Simulation summary

At the r2SCAN+rVV10 level, the ligand transfer O* + WOF4 → O-WOF3* + F*, which hands F to a top Mg atom (originally bonded to 5 O) on pristine MgO(100) surface (1.41 nm² cell) (remark: the saddle may be that of another motion) shows a Bader charge of the reacting Mg atom at the transition state of 1.76 e, a Bader charge of the reacting O atom at the transition state of -1.35 e, a Bader charge of the reacting W atom at the transition state of 3.12 e and a Bader charge of the reacting F atom at the transition state of -0.91 e.